Calculated properties

1. VCrFe10Pd4 in Cmmm: PBEsol (remark: doubtful) near-Fermi-level density of states (DOS, window half-width ≈ 0.4 eV) 0.981 states/eV per atom, degree of spin polarisation around E_F -42.16 %, arithmetic mean of the Voigt and Reuss shear moduli 74.17 GPa, Hill-averaged Young's modulus 197.8 GPa, highest Γ-point phonon frequency of the simulation cell 315.3 cm⁻¹, maximum local spin moment 2.342 μB
2. Ru2NiCuAl4 in Cm, Pt substitutional on Ni, on 1 of 4 sublattice sites: r2SCAN+rVV10 near-Fermi-level density of states (DOS, window half-width ≈ 0.4 eV) 0.327 states/eV per atom
3. SrPtSb in P-6m2, neutral H interstitial, 24-atom cell: LDA near-Fermi-level density of states (DOS, window half-width ≈ 0.4 eV) 0.495 states/eV per atom
4. Pt2Cu in P-1: r2SCAN near-Fermi-level density of states (DOS, window half-width ≈ 0.4 eV) 0.818 states/eV per atom
5. Li2NiCuO4 in P2/m, Ag substitutional on Ni, on 1 of 4 sublattice sites: HSE06 near-Fermi-level density of states (DOS, window half-width ≈ 0.4 eV) 0.116 states/eV per atom
6. YCuAs2 in C2/m, Al substitutional on As (4-fold site), on 1 of 16 sublattice sites: HSE06 (remark: doubtful: the cells may differ in a second way, such as a distortion that only some of them made, so their differences needn't come from the stated change) near-Fermi-level density of states (DOS, window half-width ≈ 0.4 eV) 0.212 states/eV per atom
7. Sc4IrNi2Zn in R-3m, neutral Zn antisite on the Ir site, 32-atom host supercell: WC near-Fermi-level density of states (DOS, window half-width ≈ 0.4 eV) 0.701 states/eV per atom
8. Ba3FeNb2O9 in P-3m1: HSE06 near-Fermi-level density of states (DOS, window half-width ≈ 0.4 eV) 0.002 states/eV per atom, maximum local spin moment 3.630 μB
9. ZrCo2BSi in I4mm, Al substitutional on B, on 1 of 5 sublattice sites: r2SCAN near-Fermi-level density of states (DOS, window half-width ≈ 0.4 eV) 0.474 states/eV per atom
10. Mg2FeGa3 in P63/mmc, neutral Mg antisite on the Fe site, 36-atom host supercell: r2SCAN near-Fermi-level density of states (DOS, window half-width ≈ 0.4 eV) 0.353 states/eV per atom, degree of spin polarisation around E_F -30.89 %, total spin magnetic moment of the cell 9.914 μB, maximum local spin moment 2.355 μB
11. Ta2W3C5 in P-6m2: LDA near-Fermi-level density of states (DOS, window half-width ≈ 0.4 eV) 0.423 states/eV per atom
12. BaMg2AuAg in I4mm: r2SCAN+SOC near-Fermi-level density of states (DOS, window half-width ≈ 0.4 eV) 0.491 states/eV per atom
13. Mg6ZnIn2 in P-62m, Cd substituting for Mg (12-fold site), 1 in 18: r2SCAN near-Fermi-level density of states (DOS, window half-width ≈ 0.4 eV) 0.366 states/eV per atom
14. Ru6NiAl7 in R-3, Zn substitutional on Al (next to 1 Ni and 7 Ru), on 1 of 14 sublattice sites: PBEsol near-Fermi-level density of states (DOS, window half-width ≈ 0.4 eV) 0.722 states/eV per atom
15. Li2BaCd2SiGe in C2/m: r2SCAN near-Fermi-level density of states (DOS, window half-width ≈ 0.4 eV) 0.224 states/eV per atom
16. Cs2OsCl4Br2 in I4/mmm, neutral Cl antisite on the Br site, 36-atom host supercell: PBEsol near-Fermi-level density of states (DOS, window half-width ≈ 0.4 eV) 0.460 states/eV per atom, degree of spin polarisation around E_F -85.22 %, total spin magnetic moment of the cell 8 μB, maximum local spin moment 1.310 μB
17. LaPdGa in P-6m2, Pt substitutional on Pd, 16.7% Pt doping: PBEsol near-Fermi-level density of states (DOS, window half-width ≈ 0.4 eV) 0.769 states/eV per atom
18. 1T-zirconium ditelluride: LDA near-Fermi-level density of states (DOS, window half-width ≈ 0.4 eV) 0.349 states/eV per atom
19. FePtPdNi5 in Pmmm, neutral Pt antisite on the Pd site, 32-atom host supercell: PBEsol near-Fermi-level density of states (DOS, window half-width ≈ 0.4 eV) 1.203 states/eV per atom, degree of spin polarisation around E_F -48.00 %, total spin magnetic moment of the cell 26.87 μB, maximum local spin moment 2.957 μB
20. Pb2FeNbO6 in I4/mmm: BEEF-vdW (remark: not the ground state) near-Fermi-level density of states (DOS, window half-width ≈ 0.4 eV) 0.136 states/eV per atom, degree of spin polarisation around E_F 3.24 %, maximum local spin moment 3.996 μB; vs measured: PbFe0.5Nb0.5O3 (alloy, rhombohedral perovskite, R3): ordered moment = 2.55 μB (polycrystal, for Fe, 4.2 K, neutron diffraction)
21. Y2PdGe2 in P4/mbm, neutral Pd antisite on the Ge site, 30-atom host supercell: PBEsol near-Fermi-level density of states (DOS, window half-width ≈ 0.4 eV) 0.584 states/eV per atom
22. SrZr2Pt2 in I4/mmm: LDA near-Fermi-level density of states (DOS, window half-width ≈ 0.4 eV) 0.595 states/eV per atom
23. Ti15VMo8Co8 in F-43m: PBEsol near-Fermi-level density of states (DOS, window half-width ≈ 0.4 eV) 0.873 states/eV per atom
24. Ca2RhPt3 in R-3m, neutral Rh monovacancy, 24-atom host supercell: SOGGA near-Fermi-level density of states (DOS, window half-width ≈ 0.4 eV) 0.566 states/eV per atom
25. HfTi3C2N2 in R-3m: EV93 near-Fermi-level density of states (DOS, window half-width ≈ 0.4 eV) 0.328 states/eV per atom
26. MnPdP in P4/nmm, neutral P monovacancy, 24-atom host supercell: HSE06 near-Fermi-level density of states (DOS, window half-width ≈ 0.4 eV) 0.317 states/eV per atom, degree of spin polarisation around E_F -7.73 %, total spin magnetic moment of the cell 23.23 μB, maximum local spin moment 3.481 μB
27. Mg2Rh in P-62m, Ag substitutional on Mg (12-fold site), on 1 of 18 sublattice sites: PBEsol near-Fermi-level density of states (DOS, window half-width ≈ 0.4 eV) 0.385 states/eV per atom
28. La6Pd9Au3Si2Sb10 in P2, well-separated dopants: LDA near-Fermi-level density of states (DOS, window half-width ≈ 0.4 eV) 0.378 states/eV per atom
29. Hf2MoN3 in P-6m2: LDA near-Fermi-level density of states (DOS, window half-width ≈ 0.4 eV) 0.543 states/eV per atom
30. germanium selenide in P63/mmc: r2SCAN near-Fermi-level density of states (DOS, window half-width ≈ 0.4 eV) 0.168 states/eV per atom
31. Hf2NbGe in P4/mmm: AM05 near-Fermi-level density of states (DOS, window half-width ≈ 0.4 eV) 0.760 states/eV per atom
32. BaRh3Zn2 in P6/mmm: BEEF-vdW near-Fermi-level density of states (DOS, window half-width ≈ 0.4 eV) 1.188 states/eV per atom